Calculated properties

## SbAlSe3 (R3m)
rVV10 results
hole mass (harmonic mean over directions): 0.293 m_e
shear modulus (Hill average): 12.90 GPa
Young's modulus (Hill average): 34.84 GPa
elastic constant C11: 74.41 GPa
elastic constant C12: 46.83 GPa

## SnSi₅ (Cmc2₁)
GLLB-SC results
hole mass (harmonic mean over directions): 0.308 m_e